Computed values

Calculations on a C54 titanium disilicide(001) slab (8.6 Å thin film) with DFT-PBE yield a density of states within about 0.2 eV of the Fermi level of 0.772 states/eV per atom.
With DFT (LDA), we obtain for an ultrathin sheet of Bi4Sb2Te9 [No. 12] (2 layers thick) an ionization energy of 5.12 eV.
Calculations on Cl substituting for O in tetragonal scheelite BiVO4 [I41/a] (12.5% Cl) with r2SCAN+rVV10 (remark: doubtful: differences from other cells or methods may come from unequal k-meshes, smearings or other settings) yield a largest spin moment on one atom of 0.678 μB.
With PBE+D3(BJ), we obtain for an ordered Mg0.5Zn0.5O(11-20) slab [No. 156] (8.2 Å thin film) (remark: doubtful: it includes the strain energy of another functional's geometry) a surface energy of 1.50 J/m².
With DFT-PBE, we obtain for neutral interstitial Zr (Zr(i)) in HfZrO3S [No. 25] (24-atom simulation cell) a calculated widest gap near the Fermi level of 1.294 eV and a calculated gap between filled and empty levels of 0.000 eV.
With DFT-PBEsol, we obtain for a neutral vacant Na site (Va(Na)) (next to 3 Br, 3 N and 3 Na) in Na2NBr [No. 187] (32-atom supercell, referenced to the pure elements) a formation energy of 0.25 eV.
With PBEsol0, we obtain for C substituting for N (next to 2 In and 4 Sc) in Sc3InN4 [I4/mmm] (12.5% C) a calculated widest gap near the Fermi level of 0.890 eV and a calculated gap between filled and empty levels of 0.000 eV.
Calculations on zinc silicon nitride (ZnSiN2) [No. 166] with DFT-PBE yield a volume of 8.8 Å³ per atom.